DFT results

magnesium beryllium cadmium selenide Mg3BeCd2Se6 (space group #1)
functional: hybrid DFT (HSE06)
energy of mixing from Be2CdSe3 and Mg2CdSe3 in the Cc structure: 14.82 meV/atom

magnesium beryllium cadmium selenide MgBeCdSe3 (space group #9)
functional: hybrid DFT (HSE06)
energy of mixing from Be2CdSe3 and Mg2CdSe3 in the Cc structure: 10.45 meV/atom